Q: What does DSH give for KNbO3 [Amm2]?
A: The calculated largest eigenvalue gap in the neighborhood of the Fermi level is 4.653 eV and the calculated HOMO-LUMO gap is 4.653 eV.